Calculations on a Zn atom (bonded to 5 O; 3.89 Å from the defect) at an O vacancy holding one H (charge +1; as H on metal; the missing O was bonded to 1 In, 1 Ga and 2 Zn; nearest metals Zn at 2.1 Å, Ga at 2.1 Å, In at 2.1 Å, Zn at 2.3 Å and Zn at 3.3 Å) in amorphous InGaZnO$_4$ (a-InGaZnO$_4$) with r²SCAN (remark: such values missed their lab check; a learned potential made the glass) yield a C_Q (e²qQ/h) of ⁶⁷Zn of -16.8 MHz and an asymmetry parameter of the nuclear quadrupole interaction of 0.88.